HSE06 gives interstitial Cl in Si (net spin 0 μB at charge +1 and 1 μB at charge 0) (remark: depends on the cell's size; such values missed their lab check) a relaxation energy (charge +1, from the geometry of charge 0) of 0.03 eV, a Huang Rhys factor (charge +1, from the geometry of charge 0) of 1.1, an effective phonon energy (charge +1, along the +1/0 configuration coordinate) of 28 meV, a relaxation energy (charge 0, from the geometry of charge +1) of 0.02 eV, a Huang Rhys factor (charge 0, from the geometry of charge +1) of 0.96 and an effective phonon energy (charge 0, along the +1/0 configuration coordinate) of 23 meV.